Computed values

Task: estimate the PBE+U result for BaMn$_2$Nb$_2$O$_9$ [Cmc2$_1$].
Answer: a-axis length 24.33 angstrom, cell length b 5.695 angstrom and unit-cell edge length c 5.597 angstrom

Q: What does DFT (PBEsol) give for Cu$_3$HgC [Pm$\bar{3}$m] (+1.2% biaxial strain in the (001) plane) (remark: doubtful)?
A: The density of electronic states g(E) within roughly 0.2 eV on either side of the Fermi level is 0.302 states/eV per atom.

Task: estimate the MACE-MPA-0 (machine-learned potential) result for InGaAlAs3 [P3m1] (-4.5% biaxial strain in the (0001) plane).
Answer: E(ε) − E(0) 46.26 meV atom⁻¹ and average in-plane stress (tensile positive) -6.823 GPa

Task: estimate the DFT (PBEsol) result for MgZnPI [P3m1] (at 4 GPa).
Answer: average volume per atom 24.9 Å³/atom

Task: estimate the PET-OMAD-S (machine-learned potential) result for Li$_4$PdCdPb$_2$ [R3m].
Answer: enthalpy of formation -0.36 eV per atom

Task: estimate the DFT (PBE) result for hexagonal silver(I) oxide.
Answer: density of electronic states g(E) within roughly 0.2 eV on either side of the Fermi level 0.660 states/eV per atom, average band velocity magnitude at E$_F$ 3.537 10⁵ m/s, isotropically averaged Drude plasma energy 4.493 eV, intraband plasma energy for polarisation parallel to the basal plane 4.461 eV, intraband plasma energy for polarisation parallel to the c axis 4.556 eV and ρ$_{0λ}$ averaged over transport directions 11.07 10⁻¹⁶ Ω m²

Task: estimate the DFT (PBE) result for Hf$_2$Fe$_3$Si [P6$_3$/mmc].
Answer: a-axis length 4.951 angstrom and unit-cell edge length c 7.968 angstrom

Q: What does DFT (LDA) give for NaKClI [R3m] (at 2 GPa)?
A: The average volume per atom is 27.4 Å³/atom.

Task: estimate the PET-OMAD-S (machine-learned potential) result for Mg4SeTe3 [Cm] (+3% biaxial strain in the (001) plane, other dimensions held).
Answer: E(ε) − E(0) 13.43 meV atom⁻¹ and average in-plane stress (tensile positive) 2.177 GPa

Task: estimate the DFT (r2SCAN) result for h-boron nitride.
Answer: computed E$_{gap}$ 4.15 eV
Experimentally, it has a band gap of 5.97 eV (hexagonal, single crystal).

Task: estimate the DFT (PBEsol) result for Ge$_9$Si [I$\bar{4}$m2].
Answer: polycrystalline shear modulus in the Voigt-Reuss-Hill approximation 50.83 GPa, Young's modulus E in the Hill approximation 122.9 GPa, elastic constant C$_{11}$ 145.6 GPa, elastic constant C$_{12}$ 19.71 GPa and elastic constant C$_{13}$ 45.98 GPa

Q: What does Tersoff (force field) give for wurtzite SiGe?
A: The average volume per atom is 21.3 Å³/atom.